GaCu₂ScO₄ in P3̄m1, trigonal | GW (G₀W₀@PBE) | computed minimum direct energy gap 2.573 eV